Formula, System, Functional, Remark, Result
"Si(100)-(2×1), with one H on each dimer atom", "etch step (*Si)2(*SiH)SiH + HCl(g) → (*Si)2SiHCl + *SiH2 (HCl breaking the Si-Si dimer bond; biaxially strained by -2%), 1.14 nm² cell", transition-state theory on HSE06-D3(BJ)//r2SCAN+rVV10 with a ωB97M-V cluster correction, r2SCAN+rVV10 missed its lab check on barriers, log₁₀ of the barrier-crossing rate (s⁻¹ per free site) from the gas phase at 25 °C and 1 Torr -20.2; log₁₀ of the barrier-crossing rate (s⁻¹ per free site) from the gas phase at 250 °C and 1 Torr -10.2; log₁₀ of the barrier-crossing rate (s⁻¹ per free site) from the gas phase at 600 °C and 1 Torr -4.7; log10 of the rate constant in s⁻¹ for passage from the adsorbed state through the TS at 25 °C -13.6
α-cristobalite SiO₂(101) with a single-silanol density of 4.9 nm⁻², "reaction O-SiHCl2* + H → O-SiHCl* + HCl (ligand's removal by a hydrogen atom; following O-H* + SiHCl3 → O-SiHCl2* + HCl; the grafted Si is bonded to one O of the surface), simulation box cross-sectional area: 1.63 nm2", transition-state theory on HSE06-D3(BJ)//r2SCAN+rVV10, not checked against measurements, log10 of the barrier-crossing rate in s⁻¹ per vacant site from the gas phase at 100 °C and 1 Torr -4.3; log10 of the barrier-crossing rate in s⁻¹ per vacant site from the gas phase at 200 °C and 1 Torr -2.2; log10 of the barrier-crossing rate in s⁻¹ per vacant site from the gas phase at 300 °C and 1 Torr -0.9; log10 of the barrier-crossing rate in s⁻¹ per vacant site from the gas phase at 400 °C and 1 Torr 0.1